r²SCAN predicts that CCuInTbY [Pmmm, no. 47] (3/3 superlattice) has a calculated band gap of 0.0 eV. HSE06 gives NaLiSc2S4 [P3m1] (2 + 2 superlattice) a calculated band gap of 2.5 eV.